DFT results

Task: estimate the DFT-HSE06 result for an O vacancy with added F near the interface of Al2O3 on In-terminated InP(001) (0.1 Å into the amorphous Al2O3 from interface 1, the upper cation-terminated (001) face of InP against Al2O3) (remark: one site in one model; shallow levels aren't counted; includes a wider rearrangement of the stack).
Answer: stable charge across the gap of InP 1 e